Computed values

Ra2GdNpO6 in Fm-3m | hybrid DFT (HSE06) | theoretical least direct gap: 3.07 eV
Sc₂NiIr in P4/mmm, #123 | DFT (r2SCAN) | states at the Fermi level per eV per atom of its element (Sc 3d): 0.37 | states at the Fermi level per eV per atom of its element (Ni 3d): 0.49 | states at the Fermi level per eV per atom of its element (Ir 5d): 0.27
SrPd4Cu2Ga in R-3m | DFT (r2SCAN) | resistivity times mean free path along worst axis: 30.8 ×10⁻¹⁶ Ω m²
C12H11N3O in P21 | r²SCAN+rVV10 | electron density of states mass: 8.8 m_e | effective density of conduction states at 300 K: 6.6e+20 per cm³ | distance to the next conduction band: 0.00 eV | hole mass: 4.5 m_e | hole density of states mass: 5.3 m_e | effective density of valence states at 300 K: 3e+20 per cm³
C₄H₁₀N₄S₂ in P2₁/c, #14 | hybrid DFT (HSE06) | theoretical least direct gap: 5.73 eV | theoretical band gap with spin-orbit coupling: 5.71 eV
TaNb6Ir in Pm-3 | DFT (r2SCAN) | formation energy: -0.2 eV per atom
NaCl-type neptunium monophosphide | DFT (r2SCAN) | mean Bader charge (Np): 1.63 e | mean Bader charge (P): -1.63 e
YbCuAl in P-62m, #189 | DFT (r2SCAN) | permittivity at 633 nm (ε1): -6.7 | permittivity at 633 nm (ε2): 16